PBEsol at r2SCAN's lattice gives silicon-site magnesium neighboring silicon-site boron in low quartz (silica) (charge state 0, C1 symmetry) a mean distance from B to 3 O neighbours (for the defect's B) of 1.370 Å and a bond length O-O (at the defect) of 1.342 Å.